[DFT (r2SCAN)] Ti6CuGa (space group P4/mmm): average volume per atom = 15.9 Å3/atom
[DFT (r2SCAN)] MnFe2Co2 (space group R-3m): volumetric mass density = 8.02 g/cm^3, energy above the convex hull of competing phases = 66 meV per atom, E_coh = 4.55 eV atom⁻¹, density of states at the Fermi energy = 0.32 per eV per atom
[DFT (r2SCAN)] Y2MgO4 (space group P63/mmc): calculated band gap = 4.60 eV
[r2SCAN+rVV10] disilver sulfide (space group Cmcm), treated as non-magnetic: bulk modulus = 46 GPa
[r2SCAN+U] Fe3Ta2Mo2O12 (space group P1): volumetric mass density = 6.80 g/cm^3, energy above the convex hull of competing phases = 91 meV per atom
[DFT (r2SCAN)] Ta2O2N (space group P1), treated as non-magnetic: calculated band gap = 0.00 eV
[DFT (r2SCAN)] Co3B7O13Br (space group Cc): largest local moment = 2.57 μB, volume magnetization μ0M = 0.47 T
[rev-vdW-DF2] Zr2CI2 (space group R-3m): volumetric mass density = 6.51 g/cm^3, energy above the convex hull of competing phases = -9 meV per atom, density of states at the Fermi energy = 0.17 per eV per atom
[PBEsol+DMFT at 600 K] ThFeAsN (space group P4/nmm), double counting: following, bands: pbesol, kelvin: 600: magnetic-ion contribution to the states at the poorer edge of the DMFT gap (0 if there is no gap or a wide band sets it) = 0.00 %
[r2SCAN+rVV10] La2PdS5 (space group Pbam): volumetric mass density = 5.29 g/cm^3, energy above the convex hull of competing phases = 73 meV per atom, E_coh = 5.22 eV atom⁻¹, density of states at the Fermi energy = 0.05 per eV per atom
[DFT (r2SCAN)] Zn3ScN3 (space group P63/mmc): average volume per atom = 11.4 Å3/atom
[DFT (r2SCAN)] SrAgAl (space group P63/mmc): average volume per atom = 27.1 Å3/atom
[r2SCAN+rVV10] Ru2VO7 (space group P2/c): average volume per atom = 10.3 Å3/atom
[DFT (r2SCAN)] InRuO4 (space group I41md): average volume per atom = 11.8 Å3/atom
[r2SCAN+U, with Gd³⁺ and U = 5 eV] Ba3Sr4Gd3Y3PtTe12 (space group R3), U: 5, valence: 3: r2SCAN+U energy of the highest occupied 4f state = -9.0 eV, lowest empty 4f level in r2SCAN+U = 2.9 eV
[DFT (r2SCAN)] (0001) hexagonal trilithium phosphide surface (space group P63/mmc): ionization potential (IP) = 3.07 eV
[r2SCAN+DMFT at 600 K with a fixed double counting, paramagnetic] Ca7LaCo8N8 (space group P-4m2): DMFT bandgap Eg in the PM phase = 0.0 eV, largest instantaneous local magnetic moment along one axis from DMFT = 1.64 μB, largest dynamically screened local magnetic moment along a single axis in the paramagnetic phase (DMFT) = 1.06 μB
[r2SCAN+U] MnFe3In3GaO12 (space group C2/c): heat of formation = -1.84 eV atom⁻¹
[DFT (r2SCAN)] SrCo2NbN3 (space group P21/c): net magnetization = 0.00 μ_B/atom
[isotropic Eliashberg theory in r2SCAN] ThZr5Ni2 (space group Amm2): r2SCAN superconducting transition temperature from isotropic Eliashberg theory = 9.6 K
[DFT (r2SCAN)] Y3ScP4 (space group R-3m): volumetric mass density = 4.13 g/cm^3, energy above the convex hull of competing phases = 18 meV per atom, E_coh = 5.55 eV atom⁻¹, density of states at the Fermi energy = 0.08 per eV per atom
[r2SCANh] dipotassium manganate (space group Pnma) (remark: the magnetic order is undecided): largest local moment = 0.78 μB, volume magnetization μ0M = 0.10 T, magnetic energy difference ΔE = E_other − EFM (lowest-energy other order) = 0.0 meV per magnetic atom
[DFT (r2SCAN)] Lu13Co18H24 (space group P4/mmm): heat of formation = -0.47 eV atom⁻¹
[r2SCAN+U] MgNiBO4 (space group Pnma): bulk modulus = 167 GPa
[r2SCAN+rVV10] SnReCl6 (space group P-3): average volume per atom = 27.6 Å3/atom
[DFT (r2SCAN)] (100) Cs2AuSn surface (space group I-42m): surface energy per unit area = 0.11 J/m2
[r2SCAN+rVV10] Ni2Au2Se5 (space group P21/c): volumetric mass density = 8.28 g/cm^3, energy above the convex hull of competing phases = 38 meV per atom, E_coh = 3.65 eV atom⁻¹, density of states at the Fermi energy = 0.28 per eV per atom
[DFT (r2SCAN)] BeGa2SiN4 (space group Pmn21): net magnetization = 0.00 μ_B/atom
[r2SCAN+rVV10] TiWS4 (space group Cm) (remark: the magnetic order is undecided): largest local moment = 0.34 μB, volume magnetization μ0M = 0.01 T, magnitude of the spin polarization at the Fermi level = 30 %, magnetic energy difference ΔE = E_other − EFM (lowest-energy other order) = 0.0 meV per magnetic atom
[r2SCAN+DMFT at 600 K with a fixed double counting] MgZrFe4 (space group F-43m), double counting: fixed, bands: r2scan, kelvin: 600: magnetic-ion contribution to the states at the poorer edge of the DMFT gap (0 if there is no gap or a wide band sets it) = 0.00 %
[r2SCAN+rVV10] Bi2PoTe2 (space group R-3m): average volume per atom = 35.6 Å3/atom
[DFT (r2SCAN)] Sb2Si3S6 (space group P-1): high-frequency dielectric constant ε∞ (r2SCAN) = 5.53